| Crystal | Case | Method | Remark | Result |
|---|---|---|---|---|
| amorphous In-Zn oxide (In:Zn = 1:1) | In atom (bonded to 5 O and 1 H; to 6 O without the defect; 2.20 Å from the defect) at interstitial H (charge -1; as H on metal; nearest metals Zn at 1.7 Å, Zn at 1.8 Å, In at 2.2 Å, Zn at 3.3 Å and Zn at 3.3 Å) | HSE06 on r2SCAN geometries | such values missed their lab check, which had only other elements; a learned potential made the glass; usually not the lowest form at this charge; includes a lasting rearrangement of the glass | quadrupole coupling C_Q of ¹¹⁵In 63 MHz |
| tBuOH adsorbed on bare Mo(110) | non-dissociative adsorption, θ = 0.89 nm⁻² | r2SCAN+rVV10 | this method missed its lab check | adsorption energy (negative if bound) -1.21 eV |
| CH₂NH₂* → CH₂* + NH₂* over Ni-terminated δ-Ni₂Si (100) (b < a < c) | - | RPBE//rev-vdW-DF2 | - | activation barrier from the adsorbed reactant 1.13 eV |
| gas-phase dissociation SiCl2(OMe) → SiCl2 + OCH3 | - | B2GP-PLYP-D3(BJ)//ωB97X-D3(BJ) | not checked against measurements | bond dissociation energy at 0 K 3.10 eV |
| clean Ru(0001) | bis(cyclopentadienyl)ruthenium adsorbed on a full inhibitor layer of trimethoxy(propyl)silane (bound by Si(nPr)(OMe)3 → SiC6H15O3* + ½ H2; 1.9 per nm²), less one molecule per cell,, surface cell area 1.57 nm² | transition-state theory on r2SCAN+rVV10 | not checked against measurements; it binds more strongly between the inhibitors; rates may be too high at low temperature; with estimated vibrations | Arrhenius activation energy of molecular desorption (250 °C) 0.93 eV; log10 of the prefactor of molecular desorption in s⁻¹ (250 °C) 16.3; log10 of the rate constant of molecular desorption in s⁻¹ (150 °C) 5.2; log10 of the rate constant of molecular desorption in s⁻¹ (250 °C) 7.4; log10 of the rate constant of molecular desorption in s⁻¹ (350 °C) 8.8 |
| 4H-SiC (P63mc) with Al on 6.25% of the C sites (3.0×10²¹ cm⁻³) | periodic array of neutral dopants, site beside 4 Si (hexagonal), at the undoped r2SCAN lattice, site symmetry 3m, no spin-orbit coupling | HSE06 on r2SCAN geometries | not checked against measurements; another form is close in energy, and other methods may prefer it; one dopant per cell can't show mixed charge states | number of free carriers per dopant in the host's bands 0.00 |
| carbon dangling bond back-bonded to three silicon atoms near the interface of SiO₂ on the polar basal faces of 4H-SiC (model #3) | at a depth of 0.9 Å in 4H-SiC, measured from interface 2 between its C face (0001̄) and SiO₂ | r²SCAN | one site in one model; the same calculation in HSE06 failed its lab check | transition level above valence band of 4H-SiC (0/-1) 1.58 eV |
| wet-etch step in which aqueous HF₂⁻ breaks the Si-O bond of Si(OH)₂-O in a Si(OH)₂O(SiH₂O) ring model of strained SiO₂ | 3 additional explicit water molecules, 1 M etchant, associative mechanism | r2SCAN-D4/SMD//B3LYP-D4 | this method missed its lab check | Gibbs energy barrier at 25 °C (largest rise from the reactants or any minimum reached first) 12.0 kJ/mol; log10 of the Eyring rate per bond in s⁻¹ (25 °C, 1 mol/L of etchant) 10.7 |
| A-type La₂O₃ | Va_{O} center, charge state -1, spin-1/2, near-C3v symmetry, at the O site coordinated by 6 La (mean distance 2.73 Å) | PBEsol on HSE06 geometries | this charge is never the stable one; the defect's images may have set the spin's place | net spin on all the La atoms 0.57 electrons; net spin on all the O atoms 0.43 electrons |
| gaseous Fe(C2H4)(CO)4 | name: tetracarbonyl(ethylene)iron | ωB97M-V//ωB97X-D3(BJ) | not checked against measurements; the double hybrid and the other functionals disagree | vertical ionization energy 8.05 eV; adiabatic ionization energy 7.12 eV; adiabatic electron affinity (the anion is in loosely held pieces) 0.93 eV |
| gas-phase dissociation GeH2(SiH3)⁺ → GeH2⁺ (as loosely held pieces) + SiH3 | - | ωB97M-V//ωB97X-D3(BJ) | not checked against measurements | dissociation energy at 0 K 3.35 eV |
| HBr adsorbed on the hydroxylated monoclinic HfO₂ (1̄11) surface (2.3 terminal OH/nm² and 2.3 bridging OH/nm²) | coverage 0.76 per nm², reacted: split into Br (on Hf) and H (on O), 1 Br-H bond opened | ωB97M-V//r2SCAN+rVV10 | not checked against measurements; other products may be lower | reactive adsorption energy from the gas (negative if exothermic) -1.88 eV |